{"formula": "baddeleyite-type hafnia", "case": "S atom occupying an O lattice site, charge +1, spin 1/2, on the O site with 3 Hf at a mean 2.08 Å, about C1 symmetry, nucleus: S with 2 O at 2.35 to 2.58 Å and 4 Hf at 2.43 to 2.89 Å, part of the defect and with the most spin", "xc": "DD-PBE0 on HSE06 geometries", "remark": "this charge is never the stable one; the isotropic part lacks core polarization", "isotropic ³³S hyperfine constant [MHz]": 24.4, "anisotropic ³³S hyperfine parameter b (A∥ = a + 2b) [MHz]": 58.7}
{"formula": "silicon (Si)", "case": "complex formed by substitutional S and substitutional B, charge 0, spin 1/2, about C3v symmetry, nucleus: S with 3 Si at 2.32 to 2.33 Å, part of the defect, 3.06 Å from the atom with the most spin", "xc": "PBEsol on HSE06 geometries", "remark": "probably depends on the cell's size; the isotropic part lacks core polarization", "isotropic ³³S hyperfine constant [MHz]": 135, "anisotropic ³³S hyperfine parameter b (A∥ = a + 2b) [MHz]": -0.09}
{"formula": "monoclinic IGZO (InGaZnO4)", "sg": "P2/m", "case": "S atom occupying an O lattice site, Ga and Zn ordered in rows, charge +1, spin 1/2, on the O site with 2 Ga and 2 Zn at a mean 2.03 Å, about Cs symmetry, nucleus: S with 2 Ga at 2.25 Å and 2 Zn at 2.27 to 2.46 Å, part of the defect and with the most spin", "xc": "r2SCAN on HSE06 geometries", "remark": "this charge is never the stable one; the isotropic part lacks core polarization", "isotropic ³³S hyperfine constant [MHz]": 52.6, "anisotropic ³³S hyperfine parameter b (A∥ = a + 2b) [MHz]": 52.4}
{"formula": "alpha-quartz silica", "case": "S atom occupying an O lattice site, charge +1, spin 1/2, about C1 symmetry, nucleus: S with 2 Si at 2.17 to 2.18 Å, part of the defect and with the most spin", "xc": "HSE", "remark": "the isotropic part lacks core polarization", "isotropic ³³S hyperfine constant [MHz]": 25.8, "anisotropic ³³S hyperfine parameter b (A∥ = a + 2b) [MHz]": 83.2}
{"formula": "bixbyite In2O3", "sg": "Ia-3", "case": "S on O's site, charge +3, spin 1/2, about C1 symmetry, nucleus: S with 1 O at 1.59 Å and 3 In at 2.51 to 2.63 Å, part of the defect and with the most spin", "xc": "DD-PBE0 on HSE06 geometries", "remark": "this charge is never the stable one; the isotropic part lacks core polarization", "isotropic ³³S hyperfine constant [MHz]": 21.4, "anisotropic ³³S hyperfine parameter b (A∥ = a + 2b) [MHz]": 52.5}
{"formula": "beta-silicon nitride", "case": "S atom occupying a N lattice site, charge -2, spin 1/2, on the N site with 3 Si at a mean 1.74 Å, about C1 symmetry, nucleus: S with 2 Si at 2.21 to 2.22 Å, part of the defect, 2.21 Å from the atom with the most spin", "xc": "DD-PBE0 on HSE06 geometries", "remark": "this charge is never the stable one; the isotropic part lacks core polarization", "isotropic ³³S hyperfine constant [MHz]": 3.81, "anisotropic ³³S hyperfine parameter b (A∥ = a + 2b) [MHz]": 14.4}